Computed values

Compound  Space group  System  Method  Calculated band gap [eV]  experiment
zirconium antimonide (Zr$_2$Sb)  P4/nmm, No. 129  -  DFT (LDA)  0.00  -
lithium copper silicide (LiCu$_2$Si)  Fm$\bar{3}$m, No. 225  pressurized to 15 GPa  DFT (LDA)  0.00  -
CaCu$_2$SiO$_4$  I$\bar{4}$2m, No. 121  -  HSEsol  2.08  -
beta-barium hexafluorozirconate  -  ε$_{biax}$ = -1.5% in the (001) plane  optB86b-vdW  6.62  -
tellurium  P3$_1$21, No. 152  -  QSGW  1.19  band gap 0.33 eV (0 K)
BaV$_2$As$_2$O$_{11}$  R$\bar{3}$m, No. 166  using the BaTa$_2$As$_2$O$_{11}$ cell parameters  hybrid DFT (HSE06)  1.53  -
cubic potassium trifluorozincate  -  -  hybrid DFT (HSE06)  6.26  -
CaPt3ZnAl  P2/m  -  r2SCAN+rVV10  0.00  -
intermetallic TaRhCo  P6$_3$/mmc, No. 194  ε$_{biax}$ = +3% in the (0001) plane  hybrid DFT (HSE06)  0.00  -
mercury thallium lead bromide (HgTl$_2$PbBr$_4$)  C2/m, No. 12  -  LAK  2.41  -
Ca$_2$HgNSb  P4/mmm, No. 123  -  HSE12  0.00  -
magnesium cadmium selenide (MgCdSe$_2$)  P$\bar{4}$m2, No. 115  -  DFT (r2SCAN)  2.04  -